Computed values

r²SCAN+SOC predicts that Sr replacing Na in NaBaAgSnSe4 in I-4, no. 82 (1 of 4 replaced) (remark: doubtful: it includes the strain energy of another functional's geometry) has a substitution energy of -0.6 eV. DFT (r2SCAN) predicts that Zn replacing Ni (6-fold site) in Ti4Ni7Ge6 in Im-3m, no. 229 (1 of 14 replaced) has a substitution energy of 1.7 eV. BEEF-vdW gives N replacing O (site 2 of 3) in BaCaHf2O6 in Imm2, no. 44 (1 of 18 replaced) (remark: doubtful: it includes the strain energy of another functional's geometry) a substitution energy of 5.5 eV. DFT (PBEsol) gives Ag replacing Pd in MgPd2Au5 in Pbam, no. 55 (1 of 8 replaced) a substitution energy of 0.3 eV. hybrid DFT (HSE06) predicts that Ca replacing Pd in TaPd in P4/nmm, no. 129 (1 of 16 replaced) has a substitution energy of 3.8 eV. hybrid DFT (HSE06) gives Ir substituting for Ti in Ti3Se4 in P63/m (1 in 12) (remark: doubtful: it includes the strain energy of another functional's geometry) a substitution energy of 3.3 eV. r²SCAN+D3(BJ) gives Ta replacing Pd in beta-PdCu (1 of 16 replaced) a substitution energy of -0.3 eV. WC gives Pt substituting for Pd (site 1 of 4) in Ca2Pd9Bi in P4/mmm (1 in 18) (remark: doubtful: it includes the strain energy of another functional's geometry) a substitution energy of 0.3 eV. r²SCAN+rVV10 predicts that Pb replacing Ga in GaSn2Sb in I-42d, no. 122 (1 of 8 replaced) has a substitution energy of 0.9 eV. MACE-MPA-0 (machine-learned potential) gives Ga substituting for Sn in La6SnBi in P4/mmm (1 in 4) a substitution energy of 1.0 eV. PET-OMat-S (machine-learned potential) gives Pb substituting for Ga in GaAl3P2Sb2 in Amm2 (1 in 4) a substitution energy of 1.2 eV. r²SCAN+D3(BJ)-ATM gives Al substituting for Pt (site 3 of 5) in Pt5S4Se5Te in P3m1 (1 in 15) a substitution energy of -1.1 eV. SevenNet-0 (machine-learned potential) gives N replacing O (site 2 of 3) in Pd4AgO8 in C2/m, no. 12 (1 of 16 replaced) (remark: doubtful) a substitution energy of 2.6 eV. hybrid DFT (HSE06) predicts that Al replacing Sn (site 1 of 4) in Ba2Ga3Sn5 in C222, no. 21 (1 of 15 replaced) has a substitution energy of 0.2 eV. DFT (PBEsol) predicts that Al replacing Fe in Heusler FeCo2Ge in Fm-3m, no. 225 (1 of 8 replaced) has a substitution energy of -0.9 eV. DFT (r2SCAN) predicts that Mn replacing Fe in Nb2Fe in I4/mcm, no. 140 (1 of 8 replaced) has a substitution energy of 0.2 eV. DFT (r2SCAN) predicts that Ir replacing Cu in stannite Cu2ZnGeS4 (1 of 8 replaced) has a substitution energy of 2.8 eV. DFT (PBEsol) gives Nb substituting for U in Cs2UO4 in I4/mmm (1 in 5) a substitution energy of 4.4 eV. PET-OMat-S (machine-learned potential) gives Zr replacing Sc in ScIrCoGa in F-43m, no. 216 (1 of 8 replaced) a substitution energy of -0.1 eV. MACE-MPA-0 (machine-learned potential) gives Mn replacing Ta in TiTaW in P3m1, no. 156 (1 of 9 replaced) a substitution energy of -0.1 eV. DFT (PBEsol) predicts that Ga replacing Hf in B1 HfC (1 of 16 replaced) has a substitution energy of 5.9 eV. DFT (PBEsol) gives Se substituting for As (site 3 of 3) in In4Ga4As3Sb5 in Pmm2 (1 in 6) (remark: doubtful) a substitution energy of -0.2 eV. DFT (r2SCAN) gives Y substituting for La in La2AuZnSi2 in P-6m2 (1 in 8) a substitution energy of 0.1 eV. PET-OMAD-S (machine-learned potential) predicts that Ir replacing Zn in Ti2ZnN MAX phase (1 of 8 replaced) has a substitution energy of -0.5 eV. PET-OMat-S (machine-learned potential) predicts that Au replacing Co in BaLa2Co in R3m, no. 160 (1 of 7 replaced) has a substitution energy of -1.2 eV. DFT (r2SCAN) predicts that Si replacing Sb in RbGaSbH in P3m1, no. 156 (1 of 9 replaced) (remark: doubtful) has a substitution energy of 1.9 eV. DFT (r2SCAN) predicts that Hg replacing Ga (site 5 of 6) in Ga6NP3As2 in Pm, no. 6 (1 of 12 replaced) has a substitution energy of 1.4 eV. rVV10 predicts that Cl replacing Te (next to 3 Pd) in HfPdTe4 in P-3m1, no. 164 (1 of 16 replaced) has a substitution energy of -0.6 eV. SG4 gives Pb replacing In in MgPt2In in P4/mmm, no. 123 (1 of 8 replaced) a substitution energy of 1.3 eV. MACE-MPA-0 (machine-learned potential) gives Ca replacing Sr in SrMg11Pt in C2/m, no. 12 (1 of 4 replaced) a substitution energy of 0.1 eV. r²SCAN+SOC predicts that Ge substituting for Si (next to 1 Ir, 4 Ni and 4 Pd) in IrPdNi2Si2 in P4mm (1 in 8) (remark: doubtful: it includes the strain energy of another functional's geometry) has a substitution energy of 0.8 eV. hybrid DFT (HSE06) predicts that Li substituting for Bi in La2BiO2 in I4/mmm (1 in 5) has a substitution energy of 1.2 eV.